Computed values

C5H8AgBrN2 (C2/c, no. 15) was studied in r2SCAN+rVV10, where its VB1–VB2 splitting equals 0.04 eV.